Compound & Symmetry & Method & Result \\
\hline
Ni$_4$Cd$_3$Al & I4/mmm, no. 139 & r²SCAN+rVV10 & density of states within about 0.2 eV of the Fermi energy 0.566 states/eV per atom \\
TaRhAu & I4mm & DFT-LDA & density of states within about 0.2 eV of the Fermi energy 0.586 states/eV per atom; Fermi-surface average of v$_F$ 3.630 10⁵ m/s \\